Simulation summary

We ran optB88-vdW//rev-vdW-DF2 on the reaction Ru(tmm)* + O* → Ru* + CH2C(CH2)CH2O* on Ru(10-15) (tmm: trimethylenemethane) (remark: this method puts whole depositions too far uphill) and found that its surface reaction energy ΔE, each adsorbate in its own cell is 1.14 eV.
We ran scalar-relativistic ωB97M-V on the aluminum–bismuth neutral-atom pair in isolation (lowest state identified, spin-unrestricted SCF) (remark: unlike r2SCAN's) and found that its net number of unpaired spins at a separation of 0.25 Å is 0.00, its net number of unpaired spins at a separation of 0.3 Å is 0.00, its net number of unpaired spins at a separation of 0.35 Å is 0.00 and its net number of unpaired spins at a separation of 0.4 Å is 0.00.
When the gas-phase reaction Si(OCH3)3(CH2CH2CH3) + HOSiH2OSiH2OH → Si(OCH3)2(CH2CH2CH3)(OSiH2OSiH2OH) + CH3OH (second reactant: a molecular model of a pair of neighbouring silanols; surface modeled: silica) is calculated with ωB97X-D3(BJ), the r(Si–O) for the bond formed in the first product is 1.62 Å, the BO_Mayer(Si–O) of the new bond in product 1 is 1.17, the reaction-centre Si charge in the first product by Hirshfeld partitioning is 0.53 e, the H-O bond length in the second product (bond formed by the reaction) is 0.96 Å and the H–O Mayer bond order in the second product (new bond) is 0.98.
When a Zn atom (bonded to 4 O at 1.89 to 2.02 Å) in amorphous oxide with a metal composition of In:Ga:Zn = 4:2:3 (undefected host, quenched structure no. 4) is calculated with r2SCAN with semicore states (remark: such values missed their lab check; a learned potential made the glass), the C_Q (e²qQ/h) of ⁶⁷Zn is -19.4 MHz.
We ran harmonic transition-state theory on RPBE//rev-vdW-DF2 on the hydrogenation of hfac* by NH3* to hfacH* and NH2* on Ir(111) (Hhfac: hexafluoroacetylacetone (enol), hfac: hexafluoroacetylacetonate) (remark: a lower minimum lies just before the saddle) and found that its log10 of the site-normalized forward rate constant in s⁻¹ at unit coverages, 200 °C is 3.9, its log10 of the site-normalized forward rate constant in s⁻¹ at unit coverages, 300 °C is 5.3 and its log10 of the site-normalized forward rate constant in s⁻¹ at unit coverages, 400 °C is 6.3.
We ran RPBE//rev-vdW-DF2 on the surface reaction Al(N(CH3)2)3(ads) + TiI4(ads) → Al(N(CH3)2)3I(ads) + TiI3(ads) on Al-terminated γ-TiAl(110) (remark: may include the slab's own magnetism; an adsorbed state has a lower form, perhaps behind a barrier; the program warned about an electronic state; close to its periodic image, so may depend on the cell's size; a lower minimum lies just before the saddle) and found that its activation energy Ea (reference: reactants adsorbed separately) is 0.01 eV.
We ran transition-state theory with Eckart tunneling on r2SCAN-D4//ωB97X-D3(BJ) on the gas-phase reaction MoOF4 + Si(NH2)(OSiH3)3 → Mo(OSi(OSiH3)3)(NH2)F4 (second reactant: a molecular model of an amino group on oxide; surface modeled: silicon oxynitride) (remark: not checked against measurements) and found that its base-10 logarithm of the limiting high-pressure rate constant k∞ in cm³ molecule⁻¹ s⁻¹ at 100 °C is -26.7, its base-10 logarithm of the limiting high-pressure rate constant k∞ in cm³ molecule⁻¹ s⁻¹ at 200 °C is -24.5, its base-10 logarithm of the limiting high-pressure rate constant k∞ in cm³ molecule⁻¹ s⁻¹ at 300 °C is -23.1 and its base-10 logarithm of the limiting high-pressure rate constant k∞ in cm³ molecule⁻¹ s⁻¹ at 400 °C is -22.1.
When RuCl4* → RuCl3* + Cl* on the Al-terminated RuAl(100) surface is calculated with harmonic transition-state theory on rev-vdW-DF2 (remark: this method missed its lab check on barriers; a bond is so stretched that an adsorbate may be little more than its pieces), the common logarithm of the rate constant of the back reaction in s⁻¹ per site, at 300 °C and unit coverages is 5.1.
When magnesium-doped Hf0.5Zr0.5O2 in the polar Pca2_1 phase, Mg on 3.12% of cation sites with compensating V_O on 1.56% of O sites ((111) layer under equibiaxial strain of 0%, one Zr16Hf15MgO63 special quasi-random cell, domain-wall-free switching with interchange of spacer and polar sublayers) is calculated with GGA-PBEsol (remark: not checked against measurements), the polarisation switching barrier is 55.3 meV per formula unit, the ΔE(reversed − initial), same dopant site occupancy is 18.7 meV per formula unit and the c-axis spontaneous polarization, half the polarization change on switching is 50.7 μC/cm2.
We ran r²SCAN on an O atom (bonded to 3 In and 1 Ga; 3.43 Å from the defect) at interstitial H (charge +1; as a hydroxyl; nearest metals In at 2.6 Å, In at 2.6 Å, In at 2.9 Å, In at 3.2 Å and Ga at 3.4 Å) in amorphous In-Ga oxide (In:Ga = 2:1) (remark: such values missed their lab check; a learned potential made the glass) and found that its ¹⁷O NMR quadrupolar coupling parameter C_Q is -2.38 MHz and its electric field gradient asymmetry parameter is 0.05.
When chlorine substituting for oxygen in amorphous indium gallium zinc oxide (In:Ga:Zn = 10:1:1) (EF = E_CBM, chemical potentials from ½Cl2 and ½O2, O site with bonds of 1.97 Å to Zn, 2.13 and 2.21 Å to In and 2.15 Å to Ga before substitution) is calculated with DD-PBE0 (remark: a learned potential made the glass; not checked against measurements; one site in one model), the formation energy at charge +1 is 1.30 eV.
We ran harmonic transition-state theory on r2SCAN+rVV10//rev-vdW-DF2 on *AlFI2 → *AlFI + *I on the Al/Co-terminated CoAl(110) facet (remark: the same calculation in rev-vdW-DF2 missed its lab check on barriers; a bond is so stretched that an adsorbate may be little more than its pieces; the slab's lower magnetic state isn't used) and found that its common logarithm of the rate constant of the back reaction in s⁻¹ per site, at 300 °C and unit coverages is 5.8.
We ran r2SCAN ΔSCF on r2SCAN+rVV10 geometries on a Zn atom (in CH3Zn; bonded to C, and to 2 Si and 2 Ni of the surface) of reacted ZnMe2 (split into CH3Zn (on Ni and Si) and CH3 (on Si)) on pristine (010) facet of Pnma NiSi (smallest lattice constant b) (adsorbed at a surface density of 0.89 × 10¹⁴ per cm²) (remark: not checked against measurements; the thin slab distorts; the surface is metastable, as it has a lower form; other products may be lower) and found that its core-level Zn 2p3/2 binding-energy shift (relative to Zn bonded to 2 C in gaseous ZnMe2, after adding the adsorbate-free surface's work function) is -2.72 eV, its initial-state part of the Zn 2p3/2 shift (relative to Zn bonded to 2 C in gaseous ZnMe2, after adding the adsorbate-free surface's work function) is 0.87 eV and its final-state (screening) part of the Zn 2p3/2 shift (relative to Zn bonded to 2 C in gaseous ZnMe2, after adding the adsorbate-free surface's work function) is -3.59 eV.
We ran scalar-relativistic ωB97M-V on the gold–thallium neutral-atom pair in isolation (lowest state found, referenced to the free atoms) (remark: not checked against measurements; lacks spin-orbit coupling, which matters here) and found that its interatomic potential at 1.2 Å is 164.5 eV, its interatomic potential at 1.3 Å is 108.0 eV, its interatomic potential at 1.4 Å is 71.31 eV, its interatomic potential at 1.5 Å is 46.29 eV, its interatomic potential at 1.6 Å is 29.45 eV and its interatomic potential at 1.8 Å is 10.67 eV.
We ran GGA-PBEsol on CaZnSn (space group P63mc) (r2SCAN structure) and found that its ballistic conductance per unit area across the (0001) plane is 0.0769 ×10¹⁵ S/m², its ballistic conductance per unit area across the (10-10) plane is 0.120 ×10¹⁵ S/m², its ballistic conductance per unit area across the (11-20) plane is 0.121 ×10¹⁵ S/m² and its ballistic conductance per unit area across the (10-11) plane is 0.113 ×10¹⁵ S/m².
We ran r2SCAN+rVV10 on the reaction C2H4(g) → C2H4* (addition to dangling bonds; one C atom bonds to each site) at the two atoms of one dimer (bare Ge and bare Ge) on otherwise hydrogen-covered germanium (001)-(2×1) surface (slab model with a 2.56 nm² lateral cell) and found that its r(C-Ge) of the shorter of the two newly formed bonds in the final state is 2.03 Å and its final-state C–Ge bond length (longer of the two bonds formed) is 2.03 Å.
When the palladium–osmium neutral-atom pair in isolation (lowest state found, referenced to the free atoms) is calculated with scalar-relativistic Hartree-Fock (remark: not checked against measurements; lacks spin-orbit coupling, which matters here), the interatomic potential at 1.8 Å is 6.839 eV, the interatomic potential at 2 Å is 2.243 eV and the interatomic potential at 2.2 Å is 0.414 eV.
We ran one-shot HSE06 on r2SCAN+rVV10 orbitals and geometries on a free-standing (001) film of 6 cation layers cut from β (C2/m) Ga2O3 (indexed on a 12.2 × 3.0 × 5.8 Å cell, 2×1 cell, with 1 × (O replaced by 2 Cl) on each face per 37 Å² cell) (remark: not checked against measurements) and found that its specific surface energy (mean of both faces, relative to the crystal and free HCl and H2O at 0 K) is 0.72 J/m^2, its energy relative to the bulk β (C2/m) phase and free HCl and H2O at 0 K is 139.5 meV per cation, its ΔE per O → 2 Cl exchange vs. the bare slab (HCl in, H2O out, negative if favorable) is -1.691 eV and its ionisation energy minus that of the adsorbate-free film (taken from the bulk valence band edge, mean of both sides) is -1.78 eV.
We ran HSE06 on r2SCAN+rVV10 geometries on zinc blende AlN with Mg on 4.17% of the cation sites and Ti on 4.17% of the cation sites (stress-free, one quasi-random Al44Mg2Ti2N48 cell) (remark: not checked against measurements) and found that its ΔE vs. wurtzite (B4) is 66.2 meV per formula unit.
We ran r2SCAN+rVV10 on initially bare m-HfO2(-111) at an oxygen replacement density of 5.3 nm⁻², with 2 Br taking the place of each O (periodic surface cell, 1.31 nm² in area) (remark: a rebuilt layer, which a real surface needn't reach) and found that its average Bader charge before modification on lifted surface Hf bonded to 4 added Br is 2.69 e, its post-modification mean Bader charge, lifted surface Hf bonded to 4 added Br is 2.38 e, its avg. Hf–O backbond length, pre-modification (only bonds left intact, raised surface Hf with 4 added Br attached) is 2.150 Å and its average length of the remaining back bonds to O on the modified surface, for lifted surface Hf binding 4 added Br is 1.907 Å.
When an ordered monolayer of the amine C18H39N (R-NH2 → RNH2*, R = octadecyl) on bare Mo(110) (3.58 molecules per nm², 1 per cell) is calculated with rev-vdW-DF2 (remark: this kind of calculation missed its lab check; such tilts were far too large), the θ_tilt of the chains (vs surface normal) is 52 deg.
When a Hf atom (bonded to 4 Br, and to O of the surface) of intact adsorbed HfBr4 on dried amorphous SiO2 surface with strained, exposed Si and a free OH density of 1.4 nm⁻² (adsorbed at a surface density of 0.69 × 10¹⁴ per cm²) is calculated with PBEsol ΔSCF on r2SCAN+rVV10 geometries (remark: its lab check passed, but had no case like this; one small patch, and a learned potential made the glass; the surface is metastable, as it has a lower form; its calibration, in a metal, may not carry over; at best metastable, as a reacted form is lower; less sure for a transition metal in a compound), the Hf 4f7/2 binding energy (referenced to the vacuum level of the adsorbate-free surface, calibrated to one measured line) is 22.78 eV.
We ran DFT-LDA on AlN:Sc (25 cat%), layered hexagonal structure with the layers fixed flat (epitaxially strained to the (0001) plane of the wurtzite phase at +3% biaxial strain, single Al36Sc12N48 SQS) (remark: not checked against measurements) and found that its total energy relative to the wurtzite-structure film is 60.3 meV per formula unit.
We ran rev-vdW-DF2 on the Mo_4 cluster on α-Al2O3(0001) hydroxylated with 15.3 bridging OH per nm² (minimum-energy configuration found, non-reacted with the surface) (remark: the same calculation in r2SCAN+rVV10 missed its lab check) and found that its formation energy per atom with respect to bulk metal is 3.35 eV, its Eb = (E_slab + n E_atom − E_cluster/slab)/n is 3.41 eV and its energy required to break up into separate 2- and 2-atom clusters on the surface is 2.22 eV.
When an O atom (neighbours Ga at 1.84 Å (which has 4 O), Ga at 1.88 Å (3 O), Zn at 2.00 Å (4 O); 2.92 Å from the defect) at an O vacancy (charge +1; the missing O was bonded to 2 Ga and 2 Zn; nearest metals Zn at 1.6 Å, Ga at 1.8 Å, Ga at 2.3 Å, Zn at 2.4 Å and Ga at 3.4 Å) in amorphous oxide with a metal composition of In:Ga:Zn = 1:3:2 is calculated with LAK on r2SCAN geometries (remark: a learned potential made the glass; this form is never the stable one in HSE06), the atomic s spin population ρs in the PAW sphere is 0.007 electrons and the p-projected spin density integrated over the atomic PAW sphere is 0.056 electrons.
When Ca+Ti co-substituted GaN in the zinc blende structure (cation site fractions: Ca 4.17%, Ti 4.17%) (stress-free, Ga44Ca2Ti2N48 SQS supercell, one configuration) is calculated with r2SCAN+rVV10 (remark: not checked against measurements), the ΔE vs. wurtzite (B4) is 31.5 meV per formula unit.
We ran ωB97M(2)//PBE0-D3(BJ) on the gas-phase reaction TaF4(NEtMe) → TaHF4 + MeN=CHMe (remark: not checked against measurements) and found that its ΔrH(298 K) is 202.6 kJ/mol.
When the AbBcA BaCcB structure of bilayer α-In2Se3 with octahedral sides in and tetrahedral sides out (with -1% biaxial strain applied, stacking notation starts at the bottom, capitals mark anions) is calculated with DFT-LDA (remark: not checked against measurements; a layer's own planes slip at some shifts, so it may keep its form only by symmetry), the absolute VBM position (referenced to the vacuum above) is -5.048 eV and the E_CBM − E_vac (top side) is -4.525 eV.
When the adsorbed product of the step MoO2Cl2 → MoOCl2* + O* on bare Al(111) (coverage 0.91 per nm²) is calculated with r2SCAN on r2SCAN+rVV10 geometries (remark: the product may have lower forms), the work function after adsorption is 4.66 eV.
We ran RPBE//r2SCAN+rVV10 on the reaction OH(surface) + 1/2 F2(g) → F(surface) + 1/2 O2(g) + 1/2 H2(g) on hydroxylated rutile SnO2(110), with 4.7 terminal OH and 4.7 bridging OH per nm², after replacing 0.8 OH per nm² by F (periodic surface cell, 1.29 nm² in area) (remark: not checked against measurements; sensitive to the slab's thickness) and found that its mean differential reaction energy over the range from zero to this coverage is -0.65 eV.
We ran PBE0-D3(BJ)/SMD//B3LYP-D4 on the aqueous cleavage of the Si-N bond of Si(SiH3)(NH2)2-NHSiH3 (a cluster model of silicon-rich nitride) by water (neat H₂O, associative path, 3 added explicit H₂O) (remark: this method missed its lab check) and found that its Gibbs free energy of the reactant complex relative to the separated reactants at 25 °C is 7.8 kJ/mol, its ΔG‡(TS1) vs. separated reactants (Si–O formation, 25 °C) is 67.4 kJ/mol, its ΔG(INT1, adduct) at 25 °C relative to separated reactants is -10.2 kJ/mol, its Gibbs free energy of the second transition state (H transfer) relative to the separated reactants at 25 °C is 26.0 kJ/mol, its ΔG of the second intermediate vs. separated reactants (adduct, 25 °C) is 26.6 kJ/mol and its Int3 adduct free energy vs. free reactants (25 °C) is 8.3 kJ/mol.
When SiH3Cl(ads) on PtSi(011) (b < a < c setting) with outermost Si layer is calculated with r2SCAN+rVV10//rev-vdW-DF2 (remark: the same calculation in rev-vdW-DF2 missed its lab check), the chemisorption or physisorption energy (negative if bound) is -0.35 eV and the ΔE_form with SiH4, HCl and H2 gases as the energy reference is -1.14 eV.